Crystal; Space group; System; Theory; Remark; Principal ⁷³Ge hyperfine value (smallest in size) [MHz]; Principal ⁷³Ge hyperfine value (middle in size) [MHz]; Principal ⁷³Ge hyperfine value (largest in size) [MHz]
zinc-blende SiGe; F-43m; Ga on Si's site next to interstitial H, an ordered alloy, charge -1, spin 1/2, about Cs symmetry, nucleus: Ge with 1 H at 1.72 Å, 2 Si at 2.36 Å and 1 Ga at 2.40 Å, 3.29 Å from the atom with the most spin; DFT-HSE06; "this charge is never the stable one; probably depends on the cell's size; the isotropic part lacks core polarization"; -19.7; -19.8; -46.4